| formula | symmetry | system | method | remark | net spin magnetisation per cell [Bohr magnetons] | highest spin moment of any atom [Bohr magnetons] |
|---|---|---|---|---|---|---|
| MnHfO₃ | R3c, #161 | substitutional Sb impurity at the Mn site, 1 in 8 | PBE | doubtful: the moment doesn't fit the electron count, so bands are partly filled on this k-mesh | 4.665 | 4.328 |
| MgZnCl₄ | P-4m2, #115 | substitutional Se impurity at the Cl site (next to 2 Zn), 12.5% Se | r2SCAN+D3(BJ) | - | 0.998 | 0.544 |
| MgF₂ | Imma, #74 | neutral F self-interstitial, 24-atom cell | LDA | - | 1 | 0.470 |
| Mn2O3 | Ia-3 | neutral Mn vacancy (site 1 of 2), 40-atom cell | PBEsol | - | 57 | 3.114 |
| rock-salt LiF | - | substitutional S impurity at the F site, 1 in 27 | TASK | - | 1 | 0.462 |
| HfSnO₄ | Cmmm, #65 | substitutional Sb impurity at the Sn site, under +3% of biaxial strain in the (001) plane ({001} on the underlying tetragonal axes), 1 in 4 | r2SCANh | doubtful | 0.000 | 0.000 |
| GaAl₂N₃ | P3m1, #156 | substitutional Hg impurity at the Ga site, 1 in 4 | SCAN | - | 1 | 0.128 |
| CdZnS₂ | R3m, #160 | substitutional Au impurity at the Zn site, 1 in 7 | LDA | doubtful: the moment doesn't fit the electron count, so bands are partly filled on this k-mesh | 0.769 | 0.177 |
| ScZnInO₄ | R3m, #160 | substitutional Pb impurity at the Sc site, 1 in 4 | LDA | doubtful | 0.117 | 0.050 |
| MnS | R-3m | Ga substituting for Mn, 1 in 14 | PBE | - | 4.001 | 4.147 |
| cubic AlAs | - | neutral Al vacancy, 32-atom cell | PBE | doubtful: the moment doesn't fit the electron count, so bands are partly filled on this k-mesh | 1.887 | 0.135 |
| Y₂Sc₃N₅ | C2/m, #12 | neutral Sc vacancy (site 1 of 2), 30-atom cell | PBEsol | - | 1.061 | 0.122 |